Calculated properties

ZnCu2Sc3 (P4/mmm), +1% uniaxial strain along [110], other dimensions held; rMS-RPBEl; mean density of states in a window of roughly ±0.2 eV centred on EF: 0.665 states/eV per atom; strain energy per atom: 0.234 meV atom⁻¹; uniaxial stress σ (positive in tension): 1.416 GPa
ZnBaGe (P6_3/mmc), +2.4% biaxial strain in the (0001) plane, other dimensions held; optB88-vdW; mean density of states in a window of roughly ±0.2 eV centred on EF: 0.230 states/eV per atom
Mo5W2Ta (I4/mmm); LAK; mean density of states in a window of roughly ±0.2 eV centred on EF: 0.428 states/eV per atom
Ti2Nb3N5 (P-6m2); PBEsol; mean density of states in a window of roughly ±0.2 eV centred on EF: 0.459 states/eV per atom; spin polarization near the Fermi level: -3.62 %; G_Hill: 190.9 GPa; polycrystalline Young's modulus (Hill): 474.3 GPa; elastic tensor component C11: 557.5 GPa; elastic tensor component C12: 199.8 GPa
ZnMn2Y (R3m); optB86b-vdW; mean density of states in a window of roughly ±0.2 eV centred on EF: 0.803 states/eV per atom; mean magnitude of the group velocity on the Fermi surface: 2.479 10⁵ m/s; highest spin magnetic moment among all atomic sites: 0.005 μB
MoNb3 (Fm-3m); SOGGA; mean density of states in a window of roughly ±0.2 eV centred on EF: 1.043 states/eV per atom; mean magnitude of the group velocity on the Fermi surface: 5.953 10⁵ m/s; polarization-averaged intraband plasma energy: 8.805 eV; ρ0λ averaged over transport directions: 4.818 10⁻¹⁶ Ω m²
WLuSr2O6 (C2/m), +2.25% shear strain between [100] and [010]; HSE06; mean density of states in a window of roughly ±0.2 eV centred on EF: 0.305 states/eV per atom; strain energy per atom: 0.754 meV atom⁻¹; shearing stress: 0.822 GPa
Sc2NiBi (Amm2); AM05; mean density of states in a window of roughly ±0.2 eV centred on EF: 0.653 states/eV per atom; mean magnitude of the group velocity on the Fermi surface: 2.787 10⁵ m/s
MgCuPdZn (F-43m); PBEsol; mean density of states in a window of roughly ±0.2 eV centred on EF: 0.324 states/eV per atom; mean magnitude of the group velocity on the Fermi surface: 10.57 10⁵ m/s; G_Hill: 27.23 GPa; polycrystalline Young's modulus (Hill): 75.78 GPa; elastic tensor component C11: 122.3 GPa; elastic tensor component C12: 113.9 GPa
AgPt (Pm-3m); LAK; mean density of states in a window of roughly ±0.2 eV centred on EF: 1.004 states/eV per atom; mean magnitude of the group velocity on the Fermi surface: 3.536 10⁵ m/s
CuRu5 (P-62m); HSE06; mean density of states in a window of roughly ±0.2 eV centred on EF: 0.649 states/eV per atom; G_Hill: 147.8 GPa; polycrystalline Young's modulus (Hill): 384.8 GPa; elastic tensor component C11: 554.9 GPa; elastic tensor component C12: 224.8 GPa; elastic tensor component C13: 186.0 GPa
V (Im-3m), +1.5% uniaxial strain along [111], other dimensions held; HSE06; mean density of states in a window of roughly ±0.2 eV centred on EF: 1.342 states/eV per atom; mean magnitude of the group velocity on the Fermi surface: 5.123 10⁵ m/s
V2Ta3 (I4/mmm); r2SCAN; mean density of states in a window of roughly ±0.2 eV centred on EF: 1.555 states/eV per atom
WZr3Ti2C3 (P3m1); HSE12s+SOC; mean density of states in a window of roughly ±0.2 eV centred on EF: 0.484 states/eV per atom
rhombohedral Sb (R-3m), +3.38% shear strain between [1-100] and [0001]; LDA; mean density of states in a window of roughly ±0.2 eV centred on EF: 0.075 states/eV per atom; strain energy per atom: 3.950 meV atom⁻¹; shearing stress: 1.224 GPa
CaLi4N2 (R-3m); MS1; mean density of states in a window of roughly ±0.2 eV centred on EF: 0.378 states/eV per atom